Calculated properties

## amorphous gallium-zinc oxide (2:1 Ga:Zn), Zn atom (bonded to 4 O; 3.97 Å from the defect) at interstitial H (charge -1; as a hydroxyl; nearest metals Ga at 2.5 Å, Zn at 2.5 Å, Zn at 2.5 Å, Ga at 3.0 Å and Ga at 3.0 Å)
DFT-r2SCAN results
remark: such values missed their lab check; a learned potential made the glass; metals trap two of the electrons; includes a lasting rearrangement of the glass
quadrupole coupling C_Q of ⁶⁷Zn: -21.1 MHz
field-gradient asymmetry η: 0.29

## amorphous oxide with a metal composition of In:Ga:Zn = 2:1:2, Zn atom (neighbours O at 1.85, 1.86 and 1.99 Å; nearest metal Zn at 2.86 Å; 1.99 Å from the defect) at an O vacancy (charge +2; the missing O was bonded to 3 In and 1 Zn; nearest metals Zn at 2.0 Å, In at 2.2 Å, In at 2.6 Å, Zn at 2.8 Å and In at 3.2 Å)
DFT-r2SCAN results
remark: such values missed their lab check; a learned potential made the glass
quadrupole coupling C_Q of ⁶⁷Zn: 52.2 MHz
field-gradient asymmetry η: 0.60

## amorphous indium-zinc oxide (1:3 In:Zn), Zn atom (with a share of the trapped electrons; neighbours O at 1.97, 2.04 and 2.36 Å; nearest metal Zn at 2.51 Å; 1.59 Å from the defect) at an O vacancy with one H 2.2 Å away (charge -1; as H on metal; the missing O was bonded to 1 In and 3 Zn; the metals nearest to the vacant site are Zn at 1.6 Å, In at 1.9 Å, Zn at 2.1 Å, Zn at 2.2 Å and Zn at 3.2 Å)
DFT-r2SCAN results
remark: such values missed their lab check; a learned potential made the glass; the structure isn't a minimum in HSE06; it may ionize in a larger cell; metals trap two of the electrons, and in HSE06 such forms are almost never as stable as charge +1
quadrupole coupling C_Q of ⁶⁷Zn: 25.6 MHz
field-gradient asymmetry η: 0.67

## amorphous indium-zinc oxide (1:2 In:Zn), Zn atom (bonded to 4 O; 2.77 Å from the defect) at an O vacancy (charge +2; the missing O was bonded to 3 Zn; nearest metals Zn at 2.1 Å, Zn at 2.2 Å, Zn at 2.8 Å, Zn at 2.8 Å and Zn at 3.2 Å)
DFT-r2SCAN results
remark: such values missed their lab check; a learned potential made the glass
quadrupole coupling C_Q of ⁶⁷Zn: 28.5 MHz
field-gradient asymmetry η: 0.69

## amorphous gallium-zinc oxide (1:5 Ga:Zn), Zn atom (bonded to 4 O; 3.34 Å from the defect) at an O vacancy holding one H (charge +1; as H on metal; the missing O was bonded to 1 Ga and 3 Zn; nearest metals Zn at 1.7 Å, Zn at 2.1 Å, Zn at 2.2 Å, Ga at 3.0 Å and Zn at 3.4 Å)
HSE06 on r2SCAN geometries results
remark: such values missed their lab check; a learned potential made the glass; the sign means little, as η is near 1
quadrupole coupling C_Q of ⁶⁷Zn: 21.1 MHz

## amorphous indium-zinc oxide (2:1 In:Zn), Zn atom (bonded to 4 O; 3.76 Å from the defect) at an O vacancy holding two H (charge +2; as one H on metal and a hydroxyl; the missing O was bonded to 4 In; nearest metals In at 2.1 Å, In at 2.3 Å, In at 2.3 Å, In at 2.7 Å and Zn at 3.7 Å)
HSE06 on r2SCAN geometries results
remark: such values missed their lab check; a learned potential made the glass
quadrupole coupling C_Q of ⁶⁷Zn: 17.7 MHz

## amorphous indium-zinc oxide (1:5 In:Zn), Zn atom (neighbours O at 1.85, 1.88 and 1.89 Å; nearest metal Zn at 2.88 Å; 2.35 Å from the defect) at an O vacancy (charge +2; the missing O was bonded to 1 In and 2 Zn; nearest metals In at 2.1 Å, Zn at 2.3 Å, Zn at 2.4 Å, Zn at 3.1 Å and Zn at 3.1 Å)
DFT-r2SCAN results
remark: such values missed their lab check; a learned potential made the glass
quadrupole coupling C_Q of ⁶⁷Zn: 58.6 MHz
field-gradient asymmetry η: 0.18

## amorphous oxide with a metal composition of In:Ga:Zn = 5:1:6, Zn atom (neighbours O at 2.00, 2.01, 2.09 and 2.21 Å; H at 1.71 Å; nearest metal Zn at 2.85 Å; 1.71 Å from the defect) at interstitial H (charge -1; as H on metal; nearest metals Zn at 1.7 Å, In at 1.9 Å, Zn at 2.2 Å, Zn at 3.3 Å and Zn at 3.3 Å)
HSE06 on r2SCAN geometries results
remark: such values missed their lab check; a learned potential made the glass; usually not the lowest form at this charge
quadrupole coupling C_Q of ⁶⁷Zn: 18.3 MHz
field-gradient asymmetry η: 0.71